DFT results

We ran PBEsol on AlCFe2Pt in P4/mmm and found that its E_form is -0.12 eV atom⁻¹.